Calculated properties

crystal, case, method, remark, result
vapor-phase conversion of WHF5 and BH3 into WH2F4 and BH2F by exchange of ligands, -, PW6B95-D3(BJ)//ωB97X-D3(BJ), not checked against measurements, reaction enthalpy at 298 K -64.5 kJ/mol
abstraction reaction OH + Zr(N(CH3)2)4 → Zr(CH3NCH2)(N(CH3)2)3 + H2O (gas phase), -, r²SCAN-D4//ωB97X-D3(BJ), the same calculation in ωB97M-V missed its lab check on transition metals' reaction enthalpies, reaction enthalpy at 298 K -126.8 kJ/mol
the gas-phase protolysis SiF(OCH3)3 + HF → SiF2(OCH3)2 + CH3OH, -, CCSD(T)//ωB97X-D3(BJ), -, reaction enthalpy at 298 K -33.6 kJ/mol
gas-phase protolysis Co(tmeda)Cl2 + HN(CH3)2 → Co(N(CH3)2)(tmeda)Cl + HCl, tmeda: tetramethylethylenediamine, r²SCAN-D4//ωB97X-D3(BJ), the same calculation in ωB97M-V missed its lab check on transition metals' reaction enthalpies, reaction enthalpy at 298 K 118.7 kJ/mol
the gas-phase protolysis MoO2I2 + H2O2 → MoO2(OOH)I + HI, -, PBE0-D3(BJ)//ωB97X-D3(BJ), the same calculation in ωB97M-V missed its lab check on transition metals' reaction enthalpies, reaction enthalpy at 298 K 23.4 kJ/mol
gas-phase oxidative-addition pathway from RhCl(CO) + PH3 to RhH(PH2)Cl(CO), -, PW6B95-D3(BJ)//ωB97X-D3(BJ), the same calculation in ωB97M-V missed its lab check on transition metals' reaction enthalpies, reaction enthalpy at 298 K -135.8 kJ/mol
gas-phase ligand exchange ScCp2Cl + Zn(C2H5)2 → Sc(C2H5)Cp2 + Zn(C2H5)Cl, -, r²SCAN-D4//ωB97X-D3(BJ), not checked against measurements, reaction enthalpy at 298 K 56.2 kJ/mol
gas-phase abstraction SiH(N(CH3)2)3 + NH2 → SiH(N(CH2)(CH3))(N(CH3)2)2 + NH3, -, r²SCAN-D4//ωB97X-D3(BJ), -, reaction enthalpy at 298 K -68.2 kJ/mol
gas-phase protolysis Co(EtCp)2 + HI → Co(EtCp)I + EtCpH, EtCpH: 1-ethylcyclopentadiene, r²SCAN-D4//ωB97X-D3(BJ), the same calculation in ωB97M-V missed its lab check on transition metals' reaction enthalpies, reaction enthalpy at 298 K 25.6 kJ/mol
gas-phase oxygen transfer Ir(hfac)(CO)2 + N2O → IrO(hfac)(CO)2 + N2, hfac: hexafluoroacetylacetonate, PW6B95-D3(BJ)//ωB97X-D3(BJ), the same calculation in ωB97M-V missed its lab check on transition metals' reaction enthalpies, reaction enthalpy at 298 K 44.1 kJ/mol
gas-phase reaction of WOF4 with HN(CH3)2 giving WO(N(CH3)2)F3 and HF, -, CCSD(T)//ωB97X-D3(BJ), the same calculation in ωB97M-V missed its lab check on transition metals' reaction enthalpies, reaction enthalpy at 298 K 12.4 kJ/mol
the gas-phase protolysis GeH3OH + H2O → GeH2(OH)2 + H2, -, PBE0-D3(BJ)//ωB97X-D3(BJ), -, reaction enthalpy at 298 K -28.9 kJ/mol
vapor-phase conversion of Sn(CH3)4 and AlCl3 into Sn(CH3)3Cl and Al(CH3)Cl2 by exchange of ligands, -, CCSD(T)//ωB97X-D3(BJ), not checked against measurements, reaction enthalpy at 298 K 15.8 kJ/mol
gas-phase oxidative-addition pathway from Pt(CH3)2(CO) + Cl2 to Pt(CH3)2Cl2(CO), -, PBE0-D3(BJ)//ωB97X-D3(BJ), the same calculation in ωB97M-V missed its lab check on transition metals' reaction enthalpies, reaction enthalpy at 298 K -216.9 kJ/mol
the gas-phase abstraction Al(CH3CH(CH3)O)(CH3)2 + Br → Al(CH3C(CH3)O)(CH3)2 + HBr, -, r²SCAN-D4//ωB97X-D3(BJ), -, reaction enthalpy at 298 K -2.1 kJ/mol
abstraction reaction OH + Nb(N(CH3)2)5 → Nb(CH3NCH2)(N(CH3)2)4 + H2O (gas phase), -, r²SCAN-D4//ωB97X-D3(BJ), the same calculation in ωB97M-V missed its lab check on transition metals' reaction enthalpies, reaction enthalpy at 298 K -141.8 kJ/mol
the gas-phase ligand exchange W((CH3)3CN)2(N(CH3)2)2 + Si2H6 → WH((CH3)3CN)2(N(CH3)2) + CH3N(CH3)SiH2SiH3, -, ωB97M-V//ωB97X-D3(BJ), not checked against measurements, reaction enthalpy at 298 K 17.9 kJ/mol; Gibbs energy of reaction at 100 °C and 1 bar 7.4 kJ/mol; Gibbs energy of reaction at 200 °C and 1 bar 4.3 kJ/mol; Gibbs energy of reaction at 300 °C and 1 bar 1.1 kJ/mol; Gibbs energy of reaction at 400 °C and 1 bar -2.2 kJ/mol
the gas-phase ligand exchange SnH3Cl + BH3 → SnH4 + BH2Cl, -, r²SCAN-D4//ωB97X-D3(BJ), not checked against measurements, reaction enthalpy at 298 K -18.5 kJ/mol
gas-phase abstraction Sc(Me-amd)Cp2 + CH3 → Sc(CH3NC(CH2)NCH3)Cp2 + CH4, "Me-amd: N,N'-dimethylacetamidinate", PW6B95-D3(BJ)//ωB97X-D3(BJ), the same calculation in ωB97M-V missed its lab check on transition metals' reaction enthalpies, reaction enthalpy at 298 K -42.3 kJ/mol
the gas-phase ligand exchange WHCl5 + AlH3 → WH2Cl4 + AlH2Cl, -, PBE0-D3(BJ)//ωB97X-D3(BJ), not checked against measurements, reaction enthalpy at 298 K -126.8 kJ/mol
addition reaction MoO2Cl2 + HF → MoO(OH)Cl2F in the gas phase, -, PW6B95-D3(BJ)//ωB97X-D3(BJ), not checked against measurements, reaction enthalpy at 298 K -9.9 kJ/mol
the gas-phase oxidative addition RuH2(PF3)3 + CH3CH2I → RuH2(C2H5)I(PF3)3, -, ωB97M-V//ωB97X-D3(BJ), "this method missed its lab check on transition metals' reaction enthalpies; a species has a lower, rearranged form", reaction enthalpy at 298 K -52.7 kJ/mol; Gibbs energy of reaction at 100 °C and 1 bar 23.1 kJ/mol; Gibbs energy of reaction at 200 °C and 1 bar 44.1 kJ/mol; Gibbs energy of reaction at 300 °C and 1 bar 65.0 kJ/mol; Gibbs energy of reaction at 400 °C and 1 bar 85.8 kJ/mol
gas-phase addition Mo((CH3)3CN)2Cl2 + HCl → Mo((CH3)3CNH)((CH3)3CN)Cl3, -, PW6B95-D3(BJ)//ωB97X-D3(BJ), not checked against measurements, reaction enthalpy at 298 K -69.9 kJ/mol
gas-phase reaction Ru(C2H5)Cp(CO)2 + Si(OH)(OSiH3)3 → Ru(OSi(OSiH3)3)Cp(CO)2 + C2H6, second reactant: a molecular model of a lone silanol; surface modeled: silica, PW6B95-D3(BJ)//ωB97X-D3(BJ), not checked against measurements, reaction enthalpy at 298 K -33.4 kJ/mol
gas-phase reaction Nb(OH)Cl4 + H2O → Nb(OH)2Cl3 + HCl, -, r²SCAN-D4//ωB97X-D3(BJ), the same calculation in ωB97M-V missed its lab check on transition metals' reaction enthalpies, reaction enthalpy at 298 K -4.9 kJ/mol
gas-phase oxidative-addition pathway from Ru(PF3)4 + CH4 to RuH(CH3)(PF3)4, -, r²SCAN-D4//ωB97X-D3(BJ), the same calculation in ωB97M-V missed its lab check on transition metals' reaction enthalpies, reaction enthalpy at 298 K -72.3 kJ/mol
gas-phase reaction GeH4 + CH3SH → GeH3SCH3 + H2, -, r²SCAN-D4//ωB97X-D3(BJ), -, reaction enthalpy at 298 K -31.6 kJ/mol
vapor-phase conversion of WBr5 to W((CH3)3CNH)Br4 by protonolysis with (CH3)3CNH2 (byproduct HBr), -, ωB97M-V//ωB97X-D3(BJ), this method missed its lab check on transition metals' reaction enthalpies; strong spin-orbit coupling is left out, reaction enthalpy at 298 K -25.3 kJ/mol; Gibbs energy of reaction at 100 °C and 1 bar -15.2 kJ/mol; Gibbs energy of reaction at 200 °C and 1 bar -12.1 kJ/mol; Gibbs energy of reaction at 300 °C and 1 bar -9.0 kJ/mol; Gibbs energy of reaction at 400 °C and 1 bar -6.0 kJ/mol
the gas-phase protolysis Ir(CH3O)F5 + CH3OH → Ir(CH3O)2F4 + HF, -, ωB97M-V//ωB97X-D3(BJ), this method missed its lab check on transition metals' reaction enthalpies; strong spin-orbit coupling is left out, reaction enthalpy at 298 K -54.6 kJ/mol; Gibbs energy of reaction at 100 °C and 1 bar -44.0 kJ/mol; Gibbs energy of reaction at 200 °C and 1 bar -41.3 kJ/mol; Gibbs energy of reaction at 300 °C and 1 bar -38.8 kJ/mol; Gibbs energy of reaction at 400 °C and 1 bar -36.5 kJ/mol
gas-phase reaction Ta(CH3)3ClI + HI → Ta(CH3)3I2 + HCl, -, PW6B95-D3(BJ)//ωB97X-D3(BJ), the same calculation in ωB97M-V missed its lab check on transition metals' reaction enthalpies, reaction enthalpy at 298 K 19.1 kJ/mol
gas-phase abstraction Ti(CH3)2Cp2 + OH → Ti(CH2)(CH3)Cp2 + H2O, -, PBE0-D3(BJ)//ωB97X-D3(BJ), the same calculation in ωB97M-V missed its lab check on transition metals' reaction enthalpies, reaction enthalpy at 298 K -88.0 kJ/mol
the gas-phase protolysis TaBr5 + (CH3)2NNH2 → Ta(CH3N(CH3)NH)Br4 + HBr, -, r²SCAN-D4//ωB97X-D3(BJ), the same calculation in ωB97M-V missed its lab check on transition metals' reaction enthalpies, reaction enthalpy at 298 K -23.6 kJ/mol